Calculated properties

Within r2SCAN meta-GGA, a Ga atom (neighbours O at 1.82, 1.84 and 1.87 Å; nearest metal Zn at 2.89 Å; 1.75 Å from the defect) with the most spin in its sphere at an O vacancy holding one H (charge 0; as H on metal; the missing O was bonded to 1 Ga and 2 Zn; nearest metals Ga at 1.7 Å, Zn at 1.8 Å, Zn at 1.8 Å, In at 3.1 Å and Zn at 3.5 Å) in underdense amorphous InGaZnO4 of density 5.24 g/cm³ (remark: a learned potential made the glass; it may ionize in a larger cell; this form is never the stable one in HSE06) is found to have a s-orbital spin population in the atom's PAW sphere of 0.059 electrons, a p-electron spin moment of the atom within its PAW sphere of 0.078 electrons and a d-orbital spin population in the atom's PAW sphere of 0.010 electrons.